| compound | space group | system | theory | result |
|---|---|---|---|---|
| LaAgW2O8 | #12 | -1% isotropic strain within the (001) plane | PET-OMAD-S (machine-learned potential) | total energy per atom referenced to zero strain 0.814 meV/atom; avg. in-plane stress (+ = tension) -0.903 GPa |
| Y2Re4SiGeC2 | Amm2 | -3.6% biaxial strain in the (001) plane | GGA-PBEsol | calculated E_g 0.00 eV |